{"formula": "amorphous SiO2 with 4.1 Si-CH3 groups/nm²", "case": "C atom (in C5H8O2; bonded to H and 2 C, and to C of the surface) of reacted acetylacetone (enol) (turned into C6H11O2 (with CH3 from the slab, on Si)), adsorbed at a surface density of 0.69 × 10¹⁴ per cm²", "xc": "r2SCAN on r2SCAN+rVV10 geometries", "remark": "one small patch, and a learned potential made the glass; other products may be lower", "Bader charge of C (ground state) [e]": -0.04, "Bader charge of C (with the core hole, counting its charge) [e]": -1.05, "adsorbate's gain of Bader electrons with the core hole (which overstates the charge transfer)": 0.56}
{"formula": "(2×2)-O_hcp/Ru(0001) at θ_O = 0.25", "case": "C atom (in C10H9Ru; bonded to H, 2 C and Ru, and to Ru of the surface) of the adsorbed product of the step RuCp2 → C10H9Ru* + H* (RuCp2 dissociates at a C-H bond of a ring), adsorbed at a surface density of 0.99 × 10¹⁴ per cm²", "xc": "r2SCAN on r2SCAN+rVV10 geometries", "remark": "the product may have lower forms", "Bader charge of C (ground state) [e]": -0.24, "Bader charge of C (with the core hole, counting its charge) [e]": -1.24, "adsorbate's gain of Bader electrons with the core hole (which overstates the charge transfer)": 0.62}